First-principles data

- the reaction Ni(acac)* → Ni* + acac* on Ni(111), acac: acetylacetonate: rev-vdW-DF2 stretched Ni-O bond length in the TS geometry (bond breaking) 2.44 Å, magnitude of the imaginary frequency at the transition state in the rigid-slab approximation 60 cm^-1, net charge on the adsorbate at the saddle point (Bader partitioning) -0.77 e, ZPE(TS) − ZPE(reactant state) -0.08 eV